MS-PBEl gives magnesium-site cadmium (CdMg) in hexagonal MgZnAl (P-62m) (16.7% Cd) a density of states within about 0.4 eV of the Fermi energy of 0.330 states/eV per atom.